AgTmTe2 (space group P-421m), electrons in the conduction band / r2SCAN+SOC (remark: The undoped crystal's own electrons and holes change the coefficient by 10 μV/K or more up to 10¹⁸ per cm³ at 900 K, and the second set's often at heavier doping and lower temperature too. Those values hang on the gap, and on giving electrons and holes the same relaxation time. r2SCAN usually makes a gap too narrow. In the DFT code and without spin-orbit coupling, HSE06 gives these bands a gap of 1.40 eV) / thermoelectric power at 600 K and a carrier density of 1e+18 cm⁻³ -607 uV/K / thermoelectric power at 600 K and a carrier density of 1e+19 cm⁻³ -410 uV/K / thermoelectric power at 600 K and a carrier density of 1e+20 cm⁻³ -224 uV/K / thermoelectric power at 600 K and a carrier density of 1e+21 cm⁻³ -91 uV/K
PZT 25/75 (Pb4ZrTi3O12) (space group I4mm), holes / r2SCAN+SOC / thermoelectric power at 600 K and a carrier density of 1e+18 cm⁻³ 586 uV/K / thermoelectric power at 600 K and a carrier density of 1e+19 cm⁻³ 389 uV/K / thermoelectric power at 600 K and a carrier density of 1e+20 cm⁻³ 199 uV/K / thermoelectric power at 600 K and a carrier density of 1e+21 cm⁻³ 62 uV/K
Na2AlO4H4Cl (space group P4/nmm), holes / r2SCAN+SOC / thermoelectric power at 600 K and a carrier density of 1e+18 cm⁻³ 764 uV/K / thermoelectric power at 600 K and a carrier density of 1e+19 cm⁻³ 566 uV/K / thermoelectric power at 600 K and a carrier density of 1e+20 cm⁻³ 368 uV/K / thermoelectric power at 600 K and a carrier density of 1e+21 cm⁻³ 169 uV/K
Hf2MgO5 (space group Cmcm), holes / r2SCAN+SOC / thermoelectric power at 600 K and a carrier density of 1e+18 cm⁻³ 720 uV/K / thermoelectric power at 600 K and a carrier density of 1e+19 cm⁻³ 522 uV/K / thermoelectric power at 600 K and a carrier density of 1e+20 cm⁻³ 325 uV/K / thermoelectric power at 600 K and a carrier density of 1e+21 cm⁻³ 146 uV/K
delafossite silver aluminate (space group R-3m), electrons in the conduction band / r2SCAN+SOC / thermoelectric power at 600 K and a carrier density of 1e+18 cm⁻³ -533 uV/K / thermoelectric power at 600 K and a carrier density of 1e+19 cm⁻³ -337 uV/K / thermoelectric power at 600 K and a carrier density of 1e+20 cm⁻³ -157 uV/K / thermoelectric power at 600 K and a carrier density of 1e+21 cm⁻³ -49 uV/K
Hf2N2Se (space group P63/mmc), holes / r2SCAN+SOC (remark: The undoped crystal's own electrons and holes change the coefficient by 10 μV/K or more up to 10¹⁸ per cm³ at 900 K, and the second set's often at heavier doping and lower temperature too. Those values hang on the gap, and on giving electrons and holes the same relaxation time. r2SCAN usually makes a gap too narrow. HSE06 gives these bands a gap of 1.42 eV) / thermoelectric power at 600 K and a carrier density of 1e+18 cm⁻³ 540 uV/K / thermoelectric power at 600 K and a carrier density of 1e+19 cm⁻³ 346 uV/K / thermoelectric power at 600 K and a carrier density of 1e+20 cm⁻³ 176 uV/K / thermoelectric power at 600 K and a carrier density of 1e+21 cm⁻³ 69 uV/K
LaAsTe (space group Pnma), electrons in the conduction band / HSE06+SOC / thermoelectric power at 600 K and a carrier density of 1e+18 cm⁻³ -232 uV/K / thermoelectric power at 600 K and a carrier density of 1e+19 cm⁻³ -274 uV/K / thermoelectric power at 600 K and a carrier density of 1e+20 cm⁻³ -138 uV/K / thermoelectric power at 600 K and a carrier density of 1e+21 cm⁻³ -56 uV/K
rock salt rubidium iodide, holes / HSE06+SOC / thermoelectric power at 600 K and a carrier density of 1e+18 cm⁻³ 720 uV/K / thermoelectric power at 600 K and a carrier density of 1e+19 cm⁻³ 522 uV/K / thermoelectric power at 600 K and a carrier density of 1e+20 cm⁻³ 327 uV/K / thermoelectric power at 600 K and a carrier density of 1e+21 cm⁻³ 151 uV/K
columbite-type magnesium metavanadate, electrons in the conduction band / HSE06+SOC (remark: The electrons are so heavy that they may hop rather than move in bands, which the calculation assumes) / thermoelectric power at 600 K and a carrier density of 1e+18 cm⁻³ -802 uV/K / thermoelectric power at 600 K and a carrier density of 1e+19 cm⁻³ -603 uV/K / thermoelectric power at 600 K and a carrier density of 1e+20 cm⁻³ -406 uV/K / thermoelectric power at 600 K and a carrier density of 1e+21 cm⁻³ -212 uV/K
Pd4TiZr2Sb4 (space group I-42m), holes / HSE06+SOC / thermoelectric power at 600 K and a carrier density of 1e+18 cm⁻³ 617 uV/K / thermoelectric power at 600 K and a carrier density of 1e+19 cm⁻³ 423 uV/K / thermoelectric power at 600 K and a carrier density of 1e+20 cm⁻³ 232 uV/K / thermoelectric power at 600 K and a carrier density of 1e+21 cm⁻³ 98 uV/K
monoclinic palladium diselenide, holes / r2SCAN+SOC (remark: The undoped crystal's own electrons and holes change the coefficient by 10 μV/K or more up to 10¹⁹ per cm³ at 300 K, up to 10²⁰ at 600 K and up to 10²¹ at 900 K, and the second set's often at heavier doping and lower temperature too. Those values, of which some even have their sign reversed, hang on the gap, and on giving electrons and holes the same relaxation time. r2SCAN usually makes a gap too narrow. HSE06 gives these bands a gap of 0.71 eV) / thermoelectric power at 600 K and a carrier density of 1e+18 cm⁻³ -90 uV/K / thermoelectric power at 600 K and a carrier density of 1e+19 cm⁻³ -62 uV/K / thermoelectric power at 600 K and a carrier density of 1e+20 cm⁻³ 175 uV/K / thermoelectric power at 600 K and a carrier density of 1e+21 cm⁻³ 153 uV/K
Ba2GeAs2 (space group P21/c), holes / HSE06+SOC / thermoelectric power at 600 K and a carrier density of 1e+18 cm⁻³ 599 uV/K / thermoelectric power at 600 K and a carrier density of 1e+19 cm⁻³ 403 uV/K / thermoelectric power at 600 K and a carrier density of 1e+20 cm⁻³ 222 uV/K / thermoelectric power at 600 K and a carrier density of 1e+21 cm⁻³ 89 uV/K
monoclinic YKRb2F6, electrons in the conduction band / HSE06+SOC / thermoelectric power at 600 K and a carrier density of 1e+18 cm⁻³ -503 uV/K / thermoelectric power at 600 K and a carrier density of 1e+19 cm⁻³ -307 uV/K / thermoelectric power at 600 K and a carrier density of 1e+20 cm⁻³ -131 uV/K
pyrite-type tin dioxide (space group Pa-3), electrons in the conduction band / r2SCAN+SOC / thermoelectric power at 600 K and a carrier density of 1e+18 cm⁻³ -364 uV/K / thermoelectric power at 600 K and a carrier density of 1e+19 cm⁻³ -178 uV/K / thermoelectric power at 600 K and a carrier density of 1e+20 cm⁻³ -55 uV/K
thallium(I) arsenate (Tl3AsO4) (space group P63), electrons in the conduction band / HSE06+SOC / thermoelectric power at 600 K and a carrier density of 1e+18 cm⁻³ -639 uV/K / thermoelectric power at 600 K and a carrier density of 1e+19 cm⁻³ -444 uV/K / thermoelectric power at 600 K and a carrier density of 1e+20 cm⁻³ -267 uV/K / thermoelectric power at 600 K and a carrier density of 1e+21 cm⁻³ -108 uV/K
podlesnoite (BaCa2C2O6F2), holes / r2SCAN+SOC / thermoelectric power at 600 K and a carrier density of 1e+18 cm⁻³ 790 uV/K / thermoelectric power at 600 K and a carrier density of 1e+19 cm⁻³ 591 uV/K / thermoelectric power at 600 K and a carrier density of 1e+20 cm⁻³ 393 uV/K / thermoelectric power at 600 K and a carrier density of 1e+21 cm⁻³ 197 uV/K
Bi2Te2O7 (space group C2/m), holes / r2SCAN+SOC / thermoelectric power at 600 K and a carrier density of 1e+18 cm⁻³ 719 uV/K / thermoelectric power at 600 K and a carrier density of 1e+19 cm⁻³ 520 uV/K / thermoelectric power at 600 K and a carrier density of 1e+20 cm⁻³ 322 uV/K / thermoelectric power at 600 K and a carrier density of 1e+21 cm⁻³ 128 uV/K
HfP2O6F2 (space group P-3m1), holes / r2SCAN+SOC / thermoelectric power at 600 K and a carrier density of 1e+18 cm⁻³ 718 uV/K / thermoelectric power at 600 K and a carrier density of 1e+19 cm⁻³ 519 uV/K / thermoelectric power at 600 K and a carrier density of 1e+20 cm⁻³ 321 uV/K / thermoelectric power at 600 K and a carrier density of 1e+21 cm⁻³ 128 uV/K
RhScSr3O6 (space group R-3c), holes / r2SCAN+SOC / thermoelectric power at 600 K and a carrier density of 1e+18 cm⁻³ 781 uV/K / thermoelectric power at 600 K and a carrier density of 1e+19 cm⁻³ 583 uV/K / thermoelectric power at 600 K and a carrier density of 1e+20 cm⁻³ 386 uV/K / thermoelectric power at 600 K and a carrier density of 1e+21 cm⁻³ 193 uV/K
strontium selenite (SrSeO3) (space group P21/m), holes / r2SCAN+SOC / thermoelectric power at 600 K and a carrier density of 1e+18 cm⁻³ 752 uV/K / thermoelectric power at 600 K and a carrier density of 1e+19 cm⁻³ 554 uV/K / thermoelectric power at 600 K and a carrier density of 1e+20 cm⁻³ 356 uV/K / thermoelectric power at 600 K and a carrier density of 1e+21 cm⁻³ 166 uV/K
Y(NH3)(BH4)3 (space group Cmc21), electrons / HSE06+SOC / thermoelectric power at 600 K and a carrier density of 1e+18 cm⁻³ -633 uV/K / thermoelectric power at 600 K and a carrier density of 1e+19 cm⁻³ -435 uV/K / thermoelectric power at 600 K and a carrier density of 1e+20 cm⁻³ -239 uV/K / thermoelectric power at 600 K and a carrier density of 1e+21 cm⁻³ -62 uV/K
NaNbN2 (space group R-3m), electrons / HSE06+SOC / thermoelectric power at 600 K and a carrier density of 1e+18 cm⁻³ -647 uV/K / thermoelectric power at 600 K and a carrier density of 1e+19 cm⁻³ -449 uV/K / thermoelectric power at 600 K and a carrier density of 1e+20 cm⁻³ -258 uV/K / thermoelectric power at 600 K and a carrier density of 1e+21 cm⁻³ -111 uV/K
GaO (space group P41212), holes / r2SCAN+SOC (remark: The holes are so heavy that they may hop rather than move in bands, which the calculation assumes) / thermoelectric power at 600 K and a carrier density of 1e+18 cm⁻³ 854 uV/K / thermoelectric power at 600 K and a carrier density of 1e+19 cm⁻³ 656 uV/K / thermoelectric power at 600 K and a carrier density of 1e+20 cm⁻³ 457 uV/K / thermoelectric power at 600 K and a carrier density of 1e+21 cm⁻³ 255 uV/K
brannerite-type cadmium metavanadate (space group C2/m), holes / HSE06+SOC / thermoelectric power at 600 K and a carrier density of 1e+18 cm⁻³ 709 uV/K / thermoelectric power at 600 K and a carrier density of 1e+19 cm⁻³ 511 uV/K / thermoelectric power at 600 K and a carrier density of 1e+20 cm⁻³ 316 uV/K / thermoelectric power at 600 K and a carrier density of 1e+21 cm⁻³ 145 uV/K